First-principles data

According to HSE06, MnRu2Bi (space group Immm) has a cell volume per atom of 15.8 Å3/atom.
According to HSE06, BaCa3CdTe5 (space group Cm, monoclinic) has a calculated minimum direct band gap of 2.347 eV and a hole eff. mass (directional harmonic avg.) of 0.395 mₑ.